Simulation summary

[r2SCAN+U] AgMn(PO4)2 (space group C2/m): magnetic moment per atom = 0.00 μ_B/atom
[HSE06] NaGaO2 (space group I-42d): magnetic moment per atom = 0.00 μ_B/atom
[r2SCAN+rVV10] monoclinic rubidium arsenide (Rb₃As₇) (space group P2₁/m, #11): magnetic moment per atom = 0.00 μ_B/atom
[r²SCAN] monoclinic lead lanthanum copper oxide (PbLa₂CuO₆) (space group P2₁/c, #14): magnetic moment per atom = 0.10 μ_B/atom
[r²SCAN] monoclinic Sr(IO₃)₂ (space group C2/c, #15): magnetic moment per atom = 0.00 μ_B/atom
[GGA-PBE] tetragonal HoAu₄ intermetallic (space group I4/m, #87) (remark: 4f moments left out): magnetic moment per atom = 0.00 μ_B/atom
[r²SCAN] orthorhombic silver cobalt selenide (Ag₂CoSe₂) (space group Ibam, #72): magnetic moment per atom = 0.00 μ_B/atom
[r2SCAN+U] monoclinic strontium cobalt oxide (Sr₂CoO₄) (space group P2₁, #4): magnetic moment per atom = 0.00 μ_B/atom
[HSE06] rhombohedral barium lanthanum bismuth oxide (Ba₂LaBiO₆) (space group R3̄, #148): magnetic moment per atom = 0.00 μ_B/atom
[r²SCAN] HfFe2Ge2 (space group I4/mmm): magnetic moment per atom = 0.00 μ_B/atom
[r2SCAN+U] cubic zinc nickel oxide (Zn₃NiO₄) (space group Pm3̄m, #221): magnetic moment per atom = 0.00 μ_B/atom
[r²SCAN] NbMoC2 (space group R-3m): magnetic moment per atom = 0.00 μ_B/atom
[HSE06] antiperovskite Na₃HTe: magnetic moment per atom = 0.00 μ_B/atom
[GGA-PBE] orthorhombic Ti₃BeBO (space group Cmcm, #63): magnetic moment per atom = 0.00 μ_B/atom
[r2SCAN+rVV10] cubic TiCoBi intermetallic (space group F4̄3m, #216): magnetic moment per atom = 0.00 μ_B/atom
[r2SCAN+rVV10] triclinic manganese titanium oxide (Mn₂TiO₆) (space group P1, #1): magnetic moment per atom = 0.33 μ_B/atom
[r2SCAN+U] orthorhombic lithium iron oxide (LiFeO₂) (space group Pbcn, #60): magnetic moment per atom = 0.00 μ_B/atom
[r2SCAN+rVV10] rhombohedral Ga₂CrSbTe₃ (space group R3m, #160) (remark: the magnetic order is undecided): magnetic moment per atom = 0.43 μ_B/atom
[r2SCAN+U] monoclinic radium neodymium iron oxide (Ra₂NdFeO₅) (space group P2₁/c, #14) (remark: 4f moments left out): magnetic moment per atom = 0.00 μ_B/atom
[r2SCAN+rVV10] tetragonal NaMn₂SbS (space group I4₁md, #109): magnetic moment per atom = 0.00 μ_B/atom
[HSE06+D3] rhombohedral cesium tin fluoride (CsSnF₃) (space group R3m, #160): magnetic moment per atom = 0.00 μ_B/atom
[r2SCAN+rVV10] CoAsTe (space group P213): magnetic moment per atom = 0.00 μ_B/atom
[r²SCAN] hexagonal barium platinum selenide (BaPtSe₃) (space group P6₃/mmc, #194): magnetic moment per atom = 0.00 μ_B/atom
[r²SCAN] orthorhombic cesium terbium cadmium selenide (CsTbCdSe₃) (space group Cmcm, #63) (remark: 4f moments left out): magnetic moment per atom = 0.00 μ_B/atom
[r2SCAN+U] orthorhombic praseodymium manganese oxide (PrMnO₃) (space group Pnma, #62) (remark: 4f moments left out): magnetic moment per atom = 0.80 μ_B/atom
[r2SCAN+rVV10] trigonal RbClO₄ (space group P3̄m1, #164): magnetic moment per atom = 0.00 μ_B/atom
[r2SCAN+rVV10] tetragonal chromium sulfide (CrS) (space group I4/mmm, #139): magnetic moment per atom = 0.00 μ_B/atom
[r2SCAN+rVV10] monoclinic thallium arsenide (TlAs) (space group P2₁/c, #14): magnetic moment per atom = 0.00 μ_B/atom
[r2SCAN+U] rhombohedral barium strontium nickel oxide (Ba₂Sr₂NiO₅) (space group R3̄m, #166): magnetic moment per atom = 0.20 μ_B/atom
[r2SCAN+rVV10] trigonal cesium rubidium thallium oxide (Cs₆RbTlO₄) (space group P3m1, #156): magnetic moment per atom = 0.00 μ_B/atom
[r²SCAN] Mg4Mn2As2Te3 (space group I-4m2): magnetic moment per atom = 0.00 μ_B/atom
[GGA-PBE] WMnFe3Ge2 (space group R3m): magnetic moment per atom = 0.43 μ_B/atom